{"formula": "C", "sg": "Fd3̄m", "case": "Al_C-N_C, charge +1, spin 1/2, about Cs symmetry, nucleus: C with 3 C at 1.49 to 1.51 Å and 1 Al at 1.79 Å, with the most spin, mean of 2 alike", "xc": "hybrid DFT (HSE06)", "remark": "probably depends on the cell's size", "isotropic HFCC for ¹³C [MHz]": 21.7, "¹³C anisotropic hyperfine parameter b (A∥ = a + 2b) [MHz]": 21.1, "atomic spin population (Voronoi partitioning) [electrons]": 0.165, "s-orbital spin population in the atom's PAW sphere [electrons]": 0.006, "atomic p spin population ρp (PAW sphere) [electrons]": 0.113}
{"formula": "bare rutile TiO2(110)", "case": "ordered monolayer of the phosphonic acid C11H26NO3P (R-PO(OH)2 → RPO3H* + H*, R = 11-aminoundecyl, H* on a surface anion), 5.23 molecules per nm², 2 per cell", "xc": "BEEF-vdW on rev-vdW-DF2 geometries", "remark": "this kind of calculation missed its lab check; sensitive to the slab's thickness; such changes were mostly too negative; not every molecule is bonded to the surface; protons moved, so the layer isn't quite the equation's product", "ΔΦ (vacuum level shift, no band bending) [eV]": -1.10}
{"formula": "monoclinic HfO₂", "sg": "P2₁/c", "case": "Ba_Hf-Nb_Hf, in its lowest form at each charge", "xc": "hybrid DFT (HSE06)", "remark": "the supercell may bias an open shell's anisotropy; not checked against measurements", "lowest principal value of the force dipole tensor at defect charge q = -2, Fermi level at the top of the valence band (positive when it dilates the crystal) [eV]": 13.8, "intermediate principal value of the force dipole tensor (elastic dipole, positive for dilation of the crystal) in the -2 charge state, EF at the valence band top [eV]": 24.0, "elastic dipole tensor, max. principal value (q = -2, EF at VBM, > 0 for expansion) [eV]": 34.2}
{"formula": "Si0.5Ge0.5(100)-(2×1), with one Cl on each dimer atom", "case": "etch step Cl(g) → Cl (on its neighbour Si), with none of the surface's bonds parted (the first reaction of Cl• near the Si-Si back bond of (*GeCl)(*Si)2SiCl), near the site: one Si atom starts bonded to Si at 2.35, Ge at 2.38, Ge at 2.40, Ge at 2.40 Å, 1.22 nm² cell", "xc": "rev-vdW-DF2//r2SCAN+rVV10", "remark": "not checked against measurements; its electronic state is in doubt; one random arrangement of the alloy; without the halogen atom's spin-orbit coupling", "reaction energy relative to the separated reactants [eV]": -1.98}
{"formula": "Ir(EtCp)(cod) adsorbed on Ir(100)", "case": "cod: 1,5-cyclooctadiene", "xc": "rev-vdW-DF2", "ZPE change on adsorption [eV]": -0.07, "net Bader charge of the adsorbate [e]": 0.23, "change in work function due to adsorption of one adsorbate per 1.86 nm² [eV]": -1.59, "highest adsorbate normal-mode frequency (harmonic approximation) [cm^-1]": 3099}
{"formula": "wurtzite GaN", "sg": "P6₃mc", "case": "Mn_Ga-Zn_Ga, charge -1, spin 2, about Cs symmetry, nucleus: Mn with 4 N at 1.89 to 2.01 Å, part of the defect and with the most spin", "xc": "DD-PBE0 on HSE06 geometries", "remark": "transition-metal guests' couplings missed their lab check; the orbital term is left out, and may be large", "⁵⁵Mn Fermi contact parameter [MHz]": -100, "⁵⁵Mn anisotropic hyperfine coupling b (A∥ = a + 2b) [MHz]": -21.0}
{"formula": "amorphous ternary oxide containing gallium and zinc in a mole ratio of 1 to 5", "case": "O atom (bonded to 1 Ga and 3 Zn; 2.73 Å from the defect) at an O vacancy (charge +2; the missing O was bonded to 1 Ga and 2 Zn; nearest metals Ga at 2.4 Å, Zn at 2.7 Å, Zn at 2.7 Å, Zn at 2.7 Å and Zn at 2.8 Å)", "xc": "HSE06 on r2SCAN geometries", "remark": "such values missed their lab check; a learned potential made the glass", "nuclear quadrupole coupling constant C_Q of ¹⁷O [MHz]": -3.09}
{"formula": "amorphous In-Ga-Zn-O (In:Ga:Zn = 3:1:1)", "case": "O atom (bonded to 3 In and 1 Ga; 2.64 Å from the defect) at interstitial H (charge +1; as a hydroxyl; nearest metals In at 2.3 Å, In at 2.6 Å, In at 2.7 Å, In at 2.9 Å and In at 3.3 Å)", "xc": "DFT (r2SCAN)", "remark": "not checked against measurements; a learned potential made the glass; includes a lasting rearrangement of the glass; without the cell's charged background, about 0.2 eV higher per unit of positive charge; with the core hole its sign may differ", "initial-state contribution to the O 1s binding energy shift from the average over O atoms in the defect-free film [eV]": -0.10, "defect-induced initial-state shift in the O 1s binding energy of the same atom [eV]": 0.09}
{"formula": "Ni₃Sn₄", "sg": "C2/m", "case": "Ni3Sn4-type structure, axes b < c < a, β = 105°, in shear on (100) along [010], other stresses relaxed", "xc": "RPBE", "true (Cauchy) shear stress when sheared by 1.4% [GPa]": 0.62, "true (Cauchy) shear stress when sheared by 3.5% [GPa]": 1.56, "true (Cauchy) shear stress when sheared by 7% [GPa]": 3.04, "true (Cauchy) shear stress when sheared by 10.5% [GPa]": 4.37, "true (Cauchy) shear stress when sheared by 14% [GPa]": 5.52, "true (Cauchy) shear stress when sheared by 17.5% [GPa]": 6.44}
{"formula": "tetragonal BaTiO₃", "sg": "P4mm", "case": "Er_Ti center", "xc": "hybrid DFT (HSE06)", "remark": "the perfect host is probably unstable at 0 K; this charge state isn't settled", "r_min(Er–O), charge state q = +1 [Å]": 2.14, "erbium displacement from the lattice site in the +1 charge state [Å]": 0.07, "r_min(Er–O), charge state q = -1 [Å]": 2.17, "erbium displacement from the lattice site in the -1 charge state [Å]": 0.09}
{"formula": "AlN (0001) face with adsorbed fluorine (F/top-layer Al atomic ratio = 0.75)", "case": "Si atom (bonded to 4 H) of intact adsorbed SiH4, coverage 1.00 per nm²", "xc": "r2SCAN on r2SCAN+rVV10 geometries", "remark": "the slab has an unscreened polarization field; a bond of the surface opens", "Bader charge on Si in the ground state [e]": 2.60, "Si Bader charge (core-hole state, incl. hole charge) [e]": 1.77, "extra electrons in the adsorbate's Bader volumes with the core hole relative to the ground state (overestimate of charge transfer)": 0.16}
{"formula": "SiMe3Cl adsorbed on bare rutile GeO2(110)", "case": "coverage 0.93 per nm², intact", "xc": "r2SCAN+rVV10", "remark": "not checked against measurements; depends on the slab's thickness; at best metastable, as a reacted form is lower in r2SCAN+rVV10", "Ead (negative values indicate attraction to the surface) [eV]": -1.00}
{"formula": "m-ZrO₂", "case": "Ta_Zr center, charge 0, spin 1/2, about C1 symmetry, nucleus: Ta with 7 O at 2.01 to 2.23 Å, part of the defect and with the most spin", "xc": "hybrid DFT (HSE06)", "remark": "transition-metal guests' couplings missed their lab check; much of the isotropic part may be the PAW potential's error; the PAW potential made test molecules' isotropic parts too large; the orbital term is left out, and may be large; the isotropic part lacks core polarization; in a test radical the isotropic part was over 25% off the all-electron value", "smallest-magnitude principal value of the ¹⁸¹Ta hyperfine coupling tensor [MHz]": -288, "¹⁸¹Ta hyperfine matrix eigenvalue with the middle absolute value [MHz]": -503, "¹⁸¹Ta hyperfine tensor principal value of largest magnitude [MHz]": -545}
{"formula": "Si3Ge (P-4m2) with Be on 2.08% of the Si sites (7.5×10²⁰ cm⁻³)", "case": "ordered alloy, periodic array of neutral dopants, site beside 2 Si and 2 Ge, at the undoped r2SCAN lattice, site symmetry mm2, no spin-orbit coupling", "xc": "TASK on r2SCAN geometries", "remark": "the same calculation in HSE06 missed its lab check; another form is close in energy, and other methods may prefer it", "optical (conductivity) effective mass of holes in the c direction (undoped host, RBA, same carrier density) [mₑ]": 0.344, "optical mass m*_opt normal to c (undoped host, rigid bands, same hole concentration) [mₑ]": 0.343}
{"formula": "diamond-cubic Ge", "sg": "Fd3̄m", "case": "N_Ge-Sb_Ge, in its lowest form at each charge", "xc": "hybrid DFT (HSE06)", "ΔEf (q = 0) at a hydrostatic volume change ΔV/V0 = -1.5% [meV]": -83, "ΔEf (q = 0) at a hydrostatic volume change ΔV/V0 = +1.5% [meV]": 76, "E_f(ε) − E_f(0) for charge state q = 0, biaxial strain ε = -2% in the (001) plane, most favorable orientation [meV]": -179, "E_f(ε) − E_f(0) for charge state q = 0, biaxial strain ε = +2% in the (001) plane, most favorable orientation [meV]": 104, "change in defect formation energy at -1% strain under uniaxial stress along [110] for charge state 0, most favorable orientation [meV]": -104, "change in defect formation energy at +1% strain under uniaxial stress along [110] for charge state 0, most favorable orientation [meV]": -38}
{"formula": "zincblende InP", "sg": "F4̄3m", "case": "O_P-Hᵢ, charge +2, Cs symmetry, atom: the defect's H, with 1 O as neighbours", "xc": "DFT (r2SCAN)", "remark": "the structure may be metastable in r2SCAN", "Einstein frequency along the stiffest axis (all other atoms fixed) [cm^-1]": 3508, "Einstein wavenumber along the intermediate principal axis (all other atoms fixed) [cm^-1]": 907, "single-atom vibrational frequency in the softest direction with all other atoms frozen [cm^-1]": 599}
{"formula": "amorphous ternary oxide containing indium and zinc in a mole ratio of 1 to 2", "case": "O atom (neighbours Zn at 1.99 Å (which has 4 O), In at 2.09 Å (5 O), In at 2.18 Å (6 O)), defect-free, quenched sample 1, 1 eV broadening, energy scale calibrated to ZnO's measured peak", "xc": "r2SCAN with a full core hole", "remark": "such values missed their lab check; a learned potential made the glass", "onset energy of the oxygen K-edge NEXAFS spectrum at the 0.25 Mb level [eV]": 531.27, "center of mass of the O K-edge XAS spectrum between 528 and 548 eV [eV]": 538.18, "O K-edge NEXAFS peak position (1st of 2) [eV]": 533.1, "energy of the 2nd of 2 peaks in the O K-edge XANES [eV]": 538.7}
{"formula": "Mn impurity at the bcc-Mo Σ13(510)[001] STGB", "case": "one solute atom per 0.76 nm²", "xc": "RPBE", "remark": "only its sign in r2SCAN was checked against measurements", "Rice-Wang ΔW_sep per solute, most favorable free-surface site on either side of the fracture (< 0 embrittling) [eV]": -0.52}
{"formula": "amorphous In-Ga-Zn-O (In:Ga:Zn = 4:1:1)", "case": "O atom (of a hydroxyl; neighbours In at 2.14 Å (which has 6 O), In at 2.21 Å (5 O); H at 0.985 Å; 0.99 Å from the defect) at interstitial H (charge -1; as a hydroxyl; nearest metals In at 2.6 Å, In at 2.7 Å, In at 2.7 Å, In at 3.0 Å and In at 3.1 Å)", "xc": "HSE06 on r2SCAN geometries", "remark": "such values missed their lab check; a learned potential made the glass; it may ionize in a larger cell; metals trap two of the electrons, and in HSE06 such forms are almost never as stable as charge +1", "nuclear quadrupole coupling constant C_Q of ¹⁷O [MHz]": -4.87, "quadrupole asymmetry parameter η": 0.76}
{"formula": "Pd3Si-terminated Fe2P-type Pd2Si(0001) / 7.4 F atoms per nm² / Pd3Si2-terminated Fe2P-type Pd2Si(0001) junction", "case": "listed from the bottom up, close-packed rows parallel, the two leads twinned", "xc": "DFT (r2SCAN)", "remark": "an idealized interface; a lower structure may exist", "fluorine net Bader charge per unit area [e/nm²]": -6.5}
{"formula": "Ni₂Si", "sg": "Pnma", "case": "Bi diffusion via vacancies, starting from Bi on Ni's site and a vacancy of Ni, whose lowest pair has Bi moved to Si's site, axes b < a < c", "xc": "PBEsol on r2SCAN geometries", "remark": "not checked against measurements; an upper bound; activation energies built on it missed their lab check", "Em along [010] [eV]": 2.15, "upper bound on the barrier to 3D long-range migration, Em [eV]": 2.42, "E_saddle,max (solute hops) − E_min (solute–vacancy pair) [eV]": 1.37}
{"formula": "β-Si₃N₄(0001) (NH₂: 6.0 nm⁻², NH: 6.0 nm⁻²)", "case": "band of the scissor of NH2 bonded to Hf and Si (mixed with the scissor of NH2 bonded to Hf; 3 modes per cell) at the reacting site before the step N-HfCl(NH2)2* + NH3 → N-Hf(NH2)3* + HCl (earlier: HfCl4 binds at N-H and loses Cl as HCl, then NH3 replaces the grafted group's Cl with NH2, releasing HCl (twice)), 1.5 nm² cell", "xc": "rev-vdW-DF2", "remark": "not checked against measurements", "surface-normal component of the infrared intensity per cell [km/mol]": 20}
{"formula": "MoSi2", "sg": "I4/mmm", "case": "Mo-Si divacancy", "xc": "RPBE + transition-state theory with r2SCAN vibrations", "remark": "the same calculation in r2SCAN missed its lab check on diffusion in compounds; a lower path may exist; uses lower magnetic states in which it wasn't relaxed; an unusually large prefactor, for which the harmonic approximation is untested", "log10 of the basal-plane defect diffusion coefficient in cm²/s at 300 °C": -31.7}
{"formula": "amorphous In-Ga oxide (In:Ga = 1:5)", "case": "Ga atom (bonded to 5 O at 1.82 to 2.26 Å), defect-free, quenched sample 7", "xc": "DFT (r2SCAN)", "remark": "such values missed their lab check; a learned potential made the glass", "C_Q(⁷¹Ga) [MHz]": 28.6, "quadrupole asymmetry parameter η": 0.24}
{"formula": "4H-SiC", "sg": "P63mc", "case": "Hg on Si's site, 4H polytype, charge -1, spin 1/2, on the hexagonal site of Si, about C1 symmetry, nucleus: Hg with 4 C at 2.15 to 2.22 Å, part of the defect, 2.22 Å from the atom with the most spin", "xc": "r2SCAN on HSE06 geometries", "atomic spin population (Voronoi partitioning) [electrons]": 0.106}
{"formula": "isolated slab of 6 cation layers cleaved from bulk rutile TiO₂ (P42/mnm) along the (110) plane", "case": "2×1 cell, bare, doped with 1 Zn for Ti and 1 O vacancy per 38 Å² cell, dopants in the outermost cation layer", "xc": "one-shot HSE06 on r2SCAN+rVV10 orbitals and geometries", "remark": "the same calculation in r2SCAN+rVV10 missed its lab check", "segregation energy relative to the film centre, negative if favourable [eV per Zn]": -0.252}
{"formula": "V_Ga near the interface of pseudomorphic Al₀.₅Ga₀.₅N on GaN(0001)", "case": "1.6 Å into the GaN from interface 2, the N face, (000-1), of GaN against Al0.5Ga0.5N, at a site bonded to 4 N", "xc": "TASK", "remark": "one site in one model; the defect moves or rebonds away from this site; a broken-symmetry spin state; the same calculation in HSE06 missed its lab check", "effective correlation energy U_eff at charge state +1 [eV]": 0.20}
{"formula": "Mg-doped rocksalt AlN with 6.25% cation substitution and charge-compensating vacancies on 2.08% of the nitrogen sites", "case": "stress-free, one quasi-random Al45Mg3N47 cell", "xc": "r2SCAN+rVV10", "remark": "this method missed its lab check", "energy relative to the wurtzite phase [meV per formula unit]": 228.0}
{"formula": "aqueous cleavage of the Ge-Ge bond of Ge(OGeH3)(GeH3)2-GeH3 (a cluster model of germanium under its native oxide) by water", "case": "3 further explicit waters, in pure water, an alternative to the lowest path found, direct path with no adduct", "xc": "LC-ωPBE-D3(BJ)/SMD//B3LYP-D4", "remark": "this method missed its lab check; ωB97M-V's barriers for Ge and SiGe are far above those from measured etch rates", "ΔG‡ at 25 °C (maximum rise in G from the reactants or any prior minimum) [kJ/mol]": 158.6}
{"formula": "Ga₂O₃ in the amorphous phase", "case": "O atom (neighbours Ga at 1.84 Å (which has 4 O), Ga at 1.90 Å (5 O), Ga at 2.01 Å (5 O)), defect-free, quenched sample 7, 1 eV broadening, energy scale calibrated to ZnO's measured peak", "xc": "r2SCAN with a full core hole", "remark": "such values missed their lab check; a learned potential made the glass", "onset energy of the oxygen K-edge NEXAFS spectrum at the 0.25 Mb level [eV]": 532.23, "center of mass of the O K-edge XAS spectrum between 528 and 548 eV [eV]": 539.11, "O K-edge NEXAFS peak position (1st of 4) [eV]": 533.6, "energy of the 2nd of 4 peaks in the O K-edge XANES [eV]": 536.9, "O K-edge absorption peak energy (3rd of 4 peaks) [eV]": 539.1, "E_peak (O K-edge XAS, peak 4 of 4) [eV]": 544.9}
{"formula": "the reaction CH3OH* → CH2OH* + H* on Ru(10-15) precovered with 2.2 tmm per nm²", "case": "1.35 nm² cell, tmm: trimethylenemethane", "xc": "optB88-vdW//rev-vdW-DF2", "remark": "the same calculation in rev-vdW-DF2 missed its lab check on clean surfaces' barriers; the layer rearranges into a lower form than its reference; the layer has a lower arrangement that the search missed; the barrier may be far too high, as the path may not begin at the reactant's lowest pose; counts from the reactant's rearranged layer; the top may be too high, as its layer is in a higher form than the reactant's; the search may have missed a lower arrangement of the layer", "forward activation barrier from the adsorbed reactant [eV]": 0.71, "reverse reaction barrier with respect to separately adsorbed products [eV]": 0.87}
{"formula": "first transition state encountered when HF and H₃O⁺ jointly cleave the Sn-O bond of Sn(OH)₃-OSn(OH)₃ (a cluster representing SnO₂) in aqueous solution", "case": "3 further explicit waters, etchant at 1 mol/L, its parts already together, a path on which the metal first binds the new group; at this point: Sn-F forms and 2 H transfers", "xc": "B3LYP-D4/C-PCM", "length of the Sn–O bond to the leaving group [Å]": 2.159, "modulus of the imaginary frequency ωi [cm^-1]": 52, "incipient Sn–F bond length [Å]": 3.171, "attack angle relative to the bond to the leaving group [deg]": 90}